With r²SCAN+rVV10 in VASP, we obtain for AlMe2(OiPr) adsorbed on hydroxylated monoclinic HfO2(-111), with 2.3 terminal OH, 2.3 bridging OH and 2.3 H2O per nm² (molecular adsorption, coverage 0.76 nm⁻²) (remark: not checked against measurements; counts from the monomer, though the vapour can be largely dimers) an adsorption energy (negative if bound) of -2.38 eV. Calculations on gaseous TiI2 (name: titanium diiodide) with ωB97M-V//ωB97X-D3(BJ) (remark: not checked against measurements; a ground state's spin is unsure; probably a little low, as the bonds to iodine come out too short) yield an anion vertical detachment energy of 1.75 eV. Calculations on the Al adatom on Al-terminated D513 Ni2Al3(0001) (ideal cut, lowest-energy termination) with RPBE + transition-state theory with r²SCAN vibrations (remark: the same calculation in r2SCAN missed its lab check on pure metals' adatoms; this ideal face wouldn't be stable in equilibrium) yield a log10 of the defect's own diffusion coefficient in cm²/s at 300 °C of -6.5. Calculations on COOH adsorbed on the Ru (10-15) facet with rev-vdW-DF2 yield a net Bader charge on the adsorbate of -0.40 e, a work function change on adsorption (one adsorbate per 1.35 nm²) of 0.17 eV and a highest harmonic wavenumber of the adsorbate of 3586 cm-1. With RPBE//r²SCAN+rVV10, we obtain for the reaction H* + H* → H2(g) (recombinative desorption) at neighbouring atoms of two dimers in one row (Si-H and Si-H) on H/Si(001)-(2×1) with one C atom at the nearest like surface site not directly bonded to the active site (cell cross-section 2.36 nm² parallel to the surface) (remark: not checked against measurements) a reaction energy (to the separated products) of 2.07 eV, a reaction energy (to the adsorbed products, before desorption) of 2.09 eV and a desorption energy of the gaseous product of -0.02 eV. Calculations on diffusion of the Si self-interstitial along the coincidence interface of Si-terminated CoSi2(111) with Ru(0001) (near-coincidence match 7:13, rotated through 5.2°, Ru layer strained in plane by 2% and 2%) with RPBE (remark: the same calculation in r2SCAN missed its lab check; an idealized interface; metastable, as the host can rebuild around the defect; the defect's lowest form includes an antisite, and might come apart) yield a migration barrier (along [-101]) of 1.82 eV, a migration barrier (along [1-21]) of 1.82 eV, a migration barrier in the easiest direction minus the bulk's of -0.79 eV and a migration barrier in the easiest direction minus the bulk's, plus the segregation energy of -2.29 eV. Calculations on the reaction TaCl5(g) + SiH2Cl2(g) → Ta(SiHCl2)Cl4(g) + HCl(g) with ωB97X-D3(BJ) yield an activation entropy at 298 K and 1 bar (from separated reactants, singlet path) of -162.5 J/(mol K) and a zero-point contribution to the activation enthalpy (from separated reactants, singlet path) of -5.1 kJ/mol. Calculations on B substituting for Mg in MgO (most stable configuration of each charge state) with DD-r²SCAN (remark: not checked against measurements) yield a relaxation volume (charge +1, Fermi level at the valence band top) of 2.9 Å³, a relaxation volume (charge +1, Fermi level at the conduction band bottom) of 13.3 Å³, a slope of the formation energy with tensile biaxial strain in the (001) plane (charge +1, Fermi level at the valence band top) of -46 meV/%, a slope of the formation energy with tensile strain under uniaxial stress along [110] (charge +1, Fermi level at the valence band top, minimum over orientations) of -44 meV/% and a slope of the formation energy with tensile strain under uniaxial stress along [110] (charge +1, Fermi level at the valence band top, maximum over orientations) of 1 meV/%.